GGA-PBEsol predicts that the (111) PdAl2 surface [Fm-3m, no. 225] (6.9 Å thick film) has an electronic DOS in a window of about ±0.2 eV centered on the Fermi energy of 0.456 states/eV per atom.

LDA predicts that rock-salt niobium carbide [Fm-3m, no. 225] has an electronic DOS in a window of about ±0.2 eV centered on the Fermi energy of 0.362 states/eV per atom and an average band velocity magnitude at EF of 8.147 10⁵ m/s.